Calculated properties

Compound & Space group & Case & Functional & Remark & Result \\
\hline
MgInGa4S8 & F-43m & -3% uniaxial strain along [111] & r2SCAN meta-GGA & without LO-TO splitting & highest Γ-point phonon frequency 390 cm^-1 \\
Zr2N & R-3m & - & r2SCAN meta-GGA & - & theoretical density 6.638 g/cc; average nearest-neighbor distance ⟨dNN⟩ 2.262 Å; unit-cell edge length a 3.283 Å; c-axis lattice parameter 15.80 Å; average nearest-neighbor distance at the 3-coordinate Zr site 2.262 Å \\
PtGe2 & #58 & - & vdW-DF3-opt2 & - & formation energy from the elements -0.34 eV per atom \\
MgZn3O4 & R-3m & - & rVV10 & - & formation energy from the elements -1.83 eV per atom \\
Ta3Hf2N4 & #164 & - & r2SCAN meta-GGA & - & theoretical density 14.74 g/cc; average nearest-neighbor distance ⟨dNN⟩ 2.210 Å; unit-cell edge length a 3.122 Å; c-axis lattice parameter 12.75 Å; mean first-shell distance at the Ta site 2.211 Å \\
ordered In0.2Ga0.8As & #160 & - & DFT-LDA & doubtful: it includes the strain energy of another functional's geometry & formation energy from the elements -0.27 eV per atom \\
InMnCo2 & #225 & - & DFT-LDA & - & calculated Eg 0.00 eV \\
Ga2ScZr6C3 & #12 & - & BEEF-vdW & - & formation energy from the elements -0.61 eV per atom \\
CaSr2 & #166 & - & OFR2 & - & calculated Eg 0.00 eV \\
ErNaO2 & #141 & - & DFT (PBEsol) & - & spin polarization near the Fermi level -100 %; maximum local spin moment 2.847 Bohr magnetons \\
ordered Na0.5K0.5H & #160 & - & DFT (PBEsol) & doubtful: the cell is unstable against strain in DFT & C11 31.86 GPa; C12 12.63 GPa; C13 1.53 GPa; C33 60.72 GPa; C44 -8.21 GPa \\
Hg3SeTe2 & #119 & -2.25% [100] uniaxial strain & BLYP & - & strain energy per atom 2.013 meV per atom; longitudinal stress in uniaxial tension (+) or compression (−) -0.783 GPa \\
Al2STeSe & #9 & - & WC & doubtful: it includes the strain energy of another functional's geometry & excess enthalpy over a mechanical mixture of Imm2 Al2SSe2 and Imm2 Al2STe2 8.286 meV per atom \\
VSb4 & #15 & - & PET-OMat-S (machine-learned potential) & - & bulk modulus 37 GPa \\
BaSrTe2 & R-3m & +3% uniaxial strain along [11-20] & r2SCAN+D3(BJ)-ATM & - & static dielectric constant ε0 11.0 \\
YLi2RbCl6 & #148 & sheared by +1.8% between the [0001] and [1-100] axes & HSE06 hybrid DFT & without LO-TO splitting & highest Γ-point phonon frequency 314 cm^-1 \\